Simulation summary

When a surface Si atom (bonded to 3 O, and to N of the adsorbate; 1.4 Å below the adsorbate-free surface's top heavy atom) beside reacted SiH2(NEt2)2 (split into C4H12NSi (on O) and C4H10N (on Si)) on amorphous SiO2 after drying, with 1.4 free OH/nm² and exposed, strained Si centers (surface coverage 0.69 nm⁻²) is calculated with r2SCAN ΔSCF on r2SCAN+rVV10 geometries (remark: its lab check passed, but had no case like this; one small patch, and a learned potential made the glass; the surface is metastable, as it has a lower form; other products may be lower), the Si 2p3/2 binding energy (referenced to the vacuum level of the adsorbate-free surface, calibrated to one measured line) is 108.11 eV, the Si 2p3/2 CLS relative to the substrate component is -0.71 eV, the initial-state Si 2p3/2 chemical shift referenced to the substrate signal is -0.52 eV and the Si 2p3/2 final-state shift vs. the substrate line is -0.19 eV.

When a surface In atom (bonded to 4 O, and to C of the adsorbate; 1.4 Å below the adsorbate-free surface's top heavy atom) beside reacted CO (turned into CHO2 (with OH from the slab, on In and Zn)) on non-crystalline InGaZnO4 carrying 6.9 OH per nm² of surface (surface coverage 0.86 nm⁻²) is calculated with HSE06 ΔSCF on r2SCAN+rVV10 geometries (remark: its lab check passed, but had no case like this; one small patch, and a learned potential made the glass; the surface is metastable, as it has a lower form; other products may be lower), the In 3d5/2 CLS relative to the substrate component is 0.68 eV.